| formula | case | theory | remark | activation energy for migration along [1-10] [eV] | E$_{m}$ (in-plane, ⊥ [1-10]) [eV] | excess migration barrier over bulk for the easiest direction [eV] | migration barrier in the easiest direction minus the bulk's, plus the segregation energy [eV] |
|---|---|---|---|---|---|---|---|
| diffusion of the pair of substitutional Sb and a vacancy on Si sites along the (113) twin boundary in C54 TiSi2 | cell setting with a < b < c | RPBE | not checked against measurements | 1.85 | 2.41 | 0.94 | -1.38 |